COS on trimethylsilylated α-cristobalite SiO$_{2}$(101) (2.4 OSiMe3 and 2.4 OH per nm²), molecular adsorbate, areal density 0.61 nm⁻²
functional: ωB97M-V//r2SCAN+rVV10
remark: not checked against measurements; one of several forms of this termination; at best metastable, as a reacted form is lower in r2SCAN+rVV10
adsorption energy, negative when adsorption is favourable: -0.37 eV